DFT results

According to LDA, Mg₂Ti₆Zn in I4/mmm has a density of 4.43 g/cm³, an energy above competing phases of 52 meV/atom and a states at Fermi level of 0.80 per eV per atom.